DFT results

At the PET-OMat-S (machine-learned potential) level, Co3GeSi2 in P-3m1 (remark: doubtful: the cell and its end members may not have kept one structure) shows an energy of mixing from CoSi and CoGe in the Pm-3m structure of 24.89 meV/atom.